Calculated properties

the gas-phase reaction SiCl3(CH2CH2CH3) + Si(OH)2(OSiH3)2 → Si(OH)(OSiH3)2(OSiCl2(CH2CH2CH3)) + HCl (second reactant: a molecular model of a geminal silanol; surface modeled: silica) was studied in r2SCAN-D4//ωB97X-D3(BJ) (remark: not checked against measurements; part of the path wasn't followed, so the barrier may be higher), where its ΔH‡(298 K) relative to separated reactants on the singlet surface equals 47.6 kJ/mol.
the gas-phase reaction Mg(iPr-amd)2 + NH3 → Mg(NH2)(iPr-amd) + HiPr-amd (iPr-amd: N,N'-diisopropylacetamidinato) was studied in ωB97M(2)//PBE0-D3(BJ) (remark: not checked against measurements; the saddle lies below the separated products; the reactants first form a complex; the barrier from the reactants' complex may be much higher), where its ΔH‡ (298 K), one step, relative to separated reactants equals -7.1 kJ/mol.